{"compound": "monoclinic Ag2HgGeSe3Te(010) surface", "space_group": "Cm", "system": "4.2 Å slab", "method": "HSE12", "electron affinity (EA) [eV]": 3.64}
{"compound": "Sc5SnBi4", "space_group": "I4/m", "system": "(110) surface, 6.6 Å film", "method": "r2SCAN+SOC", "electronic DOS in a window of about ±0.2 eV centered on the Fermi energy [states/eV per atom]": 0.584}